amorphous InGaZnO4 cooled from the melt at 3 K/ps, O atom (bonded to 1 In and 3 Ga at 1.85 to 2.19 Å), undefected host, quenched structure no. 7 by HSE06 on r2SCAN geometries (remark: such values missed their lab check; a learned potential made the glass) -> ¹⁷O quadrupole coupling constant (C_Q) -2.97 MHz
amorphous In-Ga-Zn oxide (In:Ga:Zn = 10:1:1), O atom (bonded to 3 In and 1 Zn; to 2 In and 1 Zn without the defect; 3.26 Å from the defect) at an O vacancy holding two H (charge 0; as two H on metals; the missing O was bonded to 3 In and 1 Zn; nearest metals In at 2.1 Å, In at 2.2 Å, Zn at 2.3 Å, In at 3.1 Å and In at 3.2 Å) by HSE06 on r2SCAN geometries (remark: such values missed their lab check; a learned potential made the glass) -> ¹⁷O quadrupole coupling constant (C_Q) 2.70 MHz
amorphous In-Ga-Zn oxide (In:Ga:Zn = 1:1:2), O atom (bonded to 1 In, 1 Ga and 2 Zn; to 1 In, 1 Ga and 1 Zn without the defect; 2.67 Å from the defect) at interstitial H (charge +1; as a hydroxyl; nearest metals Zn at 2.2 Å, Zn at 2.4 Å, Zn at 2.5 Å, Ga at 2.5 Å and In at 2.7 Å) by LAK on r2SCAN geometries (remark: such values missed their lab check; a learned potential made the glass) -> ¹⁷O quadrupole coupling constant (C_Q) 3.13 MHz
amorphous In-Ga oxide (In:Ga = 3:1), O atom (bonded to 2 In and 1 Ga at 1.92 to 2.24 Å), defect-free, quenched sample 3 by DFT-r2SCAN (remark: such values missed their lab check; a learned potential made the glass) -> ¹⁷O quadrupole coupling constant (C_Q) 2.78 MHz, asymmetry parameter η of the electric field gradient tensor 0.80
In-Ga-Zn oxide (amorphous, 2:1:1 metal atomic ratio), O atom (bonded to 1 In and 2 Ga; 2.69 Å from the defect) at an O vacancy holding two H (charge +2; as one H on metal and a hydroxyl; the missing O was bonded to 3 In; nearest metals In at 1.9 Å, In at 2.1 Å, In at 2.3 Å, In at 3.1 Å and Ga at 3.3 Å) by LAK on r2SCAN geometries (remark: such values missed their lab check; a learned potential made the glass) -> ¹⁷O quadrupole coupling constant (C_Q) 3.18 MHz
In-Ga-Zn oxide (amorphous, 3:1:2 metal atomic ratio), O atom (bonded to 3 In and 1 Ga; 2.80 Å from the defect) at an O vacancy holding one H (charge +1; as H on metal; the missing O was bonded to 2 In, 1 Ga and 1 Zn; nearest metals In at 2.0 Å, In at 2.2 Å, Ga at 2.3 Å, Zn at 2.9 Å and Ga at 3.3 Å) by HSE06 on r2SCAN geometries (remark: such values missed their lab check; a learned potential made the glass) -> ¹⁷O quadrupole coupling constant (C_Q) -2.75 MHz
amorphous Ga-Zn-O with Ga:Zn = 5:1, O atom (bonded to 3 Ga and 1 Zn; 3.56 Å from the defect) at interstitial H (charge +1; as a hydroxyl; nearest metals Ga at 2.4 Å, Zn at 2.4 Å, Ga at 2.6 Å, Ga at 3.1 Å and Ga at 3.2 Å) by DFT-r2SCAN (remark: such values missed their lab check; a learned potential made the glass) -> ¹⁷O quadrupole coupling constant (C_Q) 3.81 MHz, asymmetry parameter η of the electric field gradient tensor 0.42
amorphous In-Ga-Zn oxide (In:Ga:Zn = 1:3:6), O atom (bonded to 1 Ga and 2 Zn at 1.81 to 1.93 Å), defect-free, quenched sample 1 by HSE06 on r2SCAN geometries (remark: such values missed their lab check; a learned potential made the glass) -> ¹⁷O quadrupole coupling constant (C_Q) 5.29 MHz
In-Ga-Zn oxide (amorphous, 4:2:3 metal atomic ratio), O atom (bonded to 2 In and 1 Zn; 3.22 Å from the defect) at interstitial H (charge -1; as H on metal; nearest metals In at 1.9 Å, In at 1.9 Å, Ga at 2.8 Å, Ga at 2.9 Å and In at 3.2 Å) by HSE06 on r2SCAN geometries (remark: such values missed their lab check; a learned potential made the glass; usually not the lowest form at this charge) -> ¹⁷O quadrupole coupling constant (C_Q) 3.79 MHz
amorphous In-Zn-O with In:Zn = 1:5, O atom (bonded to 5 Zn at 2.04 to 2.13 Å), undefected host, quenched structure no. 1 by r2SCAN with semicore states (remark: such values missed their lab check; a learned potential made the glass) -> ¹⁷O quadrupole coupling constant (C_Q) 1.34 MHz
non-crystalline Ga2O3, O atom (bonded to 4 Ga at 1.86 to 2.13 Å), undefected host, quenched structure no. 1 by DFT-r2SCAN (remark: such values missed their lab check; a learned potential made the glass) -> ¹⁷O quadrupole coupling constant (C_Q) 3.06 MHz, asymmetry parameter η of the electric field gradient tensor 0.68
In-Ga-Zn oxide (amorphous, 1:1:4 metal atomic ratio), O atom (bonded to 2 Ga and 1 Zn; 2.81 Å from the defect) at interstitial H (charge -1; as H on metal; nearest metals Ga at 1.5 Å, In at 2.3 Å, Zn at 2.5 Å, Zn at 2.5 Å and Zn at 3.1 Å) by LAK on r2SCAN geometries (remark: such values missed their lab check; a learned potential made the glass; usually not the lowest form at this charge; includes a lasting rearrangement of the glass) -> ¹⁷O quadrupole coupling constant (C_Q) 4.68 MHz